When methoxo(methyl)bis(methylcyclopentadienyl)hafnium adsorbed on bare amorphous HfO₂ surface (1.19 nm² surface unit cell, gas-phase pressure of 10 Pa) is calculated with transition-state theory on ωB97M-V//r2SCAN+rVV10 (remark: not checked against measurements; crowded by its periodic images; one patch of a glass that a learned potential made; the adsorbed molecule has a nearly broken bond), the log10(equilibrium coverage) of the molecularly adsorbed species at 250 °C, as a fraction of sites and with reactions neglected is 0.0.